| Compound | Symmetry | System | Theory | Computed energy band gap [eV] |
|---|---|---|---|---|
| ScAgF₄ | P2₁/c, monoclinic | - | DFT (LDA) | 2.11 |
| Pb₄S₂SeTe | P4mm, tetragonal | - | HSEsol | 0.68 |
| La₄Ag₂O (001) | I4/mmm, tetragonal | 15.1 Å slab | HSEsol | 0.00 |
| Fr₂TlRhF₆ (110) | Fm3̄m, cubic | 13.1 Å slab | r2SCAN+SOC | 1.85 |